Br on the S site in Cd2Hg2SSe3 (Pm, no. 6) (1/4 substitution) was studied in HSE06 hybrid DFT, where its substitutional energy equals 0.4 eV. A neutral S-on-Ga antisite defect (site 3 of 3) in In5Ga3Se5S3 (P3m1, no. 156) (48-atom simulation cell) was studied in r2SCAN meta-GGA, where its net spin magnetisation per cell equals 1 μB and its highest spin magnetic moment among all atomic sites equals 0.228 μB. Mg substituting for Pd in kotulskite (PdTe) (P63/mmc) (1 in 16) was studied in HSE06 hybrid DFT, where its near-Fermi-level density of states (DOS, window half-width ≈ 0.4 eV) equals 0.414 states/eV per atom. YRuZn2 (I4/mmm, no. 139) was studied in OFR2, where its near-Fermi-level density of states (DOS, window half-width ≈ 0.4 eV) equals 0.379 states/eV per atom. Cu on the Si site in Zn2SiO4-V (Imma, no. 74) (1/4 substitution) was studied in r2SCAN-L (remark: doubtful: it includes the strain energy of another functional's geometry), where its substitutional energy equals 8.1 eV. Within r2SCAN-L, a (101)-oriented TaV2W3 surface (P4/mmm, no. 123) (film thickness 11.8 Å) is found to have a near-Fermi-level density of states (DOS, window half-width ≈ 0.2 eV) of 0.870 states/eV per atom. a (110)-oriented ordered Mg1.5Zn0.5In surface (P4/mmm, no. 123) (film thickness 4.4 Å) was studied in WC, where its near-Fermi-level density of states (DOS, window half-width ≈ 0.2 eV) equals 0.532 states/eV per atom. MgYIr4 (F-43m) was studied in DFT (PBEsol), where its νH equals 0.353. A neutral Mg-on-Ga antisite defect (9-fold site) in BaMg6Ga4 (P-6m2, no. 187) (33-atom simulation cell, with respect to the elemental phases) was studied in r2SCAN+SOC (remark: doubtful: it includes the strain energy of another functional's geometry), where its formation energy equals 1.6 eV. Ti3Si5C8 (P3m1) was studied in AM05 (remark: doubtful: it includes the strain energy of another functional's geometry), where its formation enthalpy equals -0.1 eV/atom. Within BLYP, a (101)-oriented CsCo2S2 surface (I4/mmm, no. 139) (film thickness 10.7 Å) (remark: doubtful: it includes the strain energy of another functional's geometry) is found to have an E_surf of 0.4 J/m^2. a (10-11)-oriented Mg6PtAg2 surface (P-3m1, no. 164) (film thickness 11.0 Å) was studied in r2SCAN meta-GGA, where its electron work function equals 3.3 eV. Within HLE17, a (10-11)-oriented HfCu2 surface (P6/mmm, no. 191) (film thickness 6.7 Å) is found to have a near-Fermi-level density of states (DOS, window half-width ≈ 0.2 eV) of 0.756 states/eV per atom. Ti2VSi2Ge (Cmmm, no. 65) was studied in DFT (PBEsol), where its near-Fermi-level density of states (DOS, window half-width ≈ 0.2 eV) equals 0.611 states/eV per atom, its isotropic shear modulus μ (Hill approximation) equals 50.61 GPa, its Young's modulus E in the Hill approximation equals 136.3 GPa, its νH equals 0.346, its speed of sound (longitudinal, polycrystalline) equals 6.300 km s⁻¹ and its transverse sound velocity vt of the polycrystalline aggregate equals 3.054 km s⁻¹. a (11-20)-oriented YGaN2 surface (P3m1, no. 156) (film thickness 7.0 Å) was studied in HSE06 hybrid DFT, where its E_surf equals 0.8 J/m^2. Within PBEsol+DMFT, AgMnZrS4 (Imma, no. 74) (remark: not the ground state) is found to have a highest long-lived on-site d-electron moment in the paramagnetic (PM) phase of 4.138 μB and a maximum instantaneous local moment of a d shell of 4.250 μB.